DFT results

Q: What does Meep, on r2SCAN give for orthorhombic Cu₂PSe₃ (Imm2)?
A: The extinction ratio of the wire-grid polarizer at 365 nm is 25.6 dB and the wire-grid pass-axis transmission (365 nm) is 66 %.